Simulation summary

Cu2HgSnTeSe3 (space group Cm), (100) surface by r²SCAN+rVV10 -> surface energy 0.5 J/m2
tetragonal ZrAg₃ (space group I4/mmm), (112) surface by r2SCAN -> surface energy 1.2 J/m2
orthorhombic SiSe₂ (space group Pna2₁), (001) surface by r2SCAN -> surface energy 0.2 J/m2
triclinic TlDy₁₅O₂₃(O₂) (space group P1), (113) surface by r2SCAN -> surface energy 1.0 J/m2
rhombohedral Ag₂CoO₂ (space group R-3m), (01-18) surface, no spin by r²SCAN+U+rVV10 -> surface energy 1.5 J/m2
orthorhombic Mg₂TiSn₂Se₈ (space group P2₁2₁2₁), (001) surface by r2SCAN -> surface energy 0.2 J/m2
RhCuGa2 (space group P21), (10-2) surface by r²SCAN+rVV10 -> surface energy 1.7 J/m2
monoclinic Sr(NO₃)₂ (space group P2₁/c), (001) surface by r²SCAN+rVV10 -> surface energy 0.2 J/m2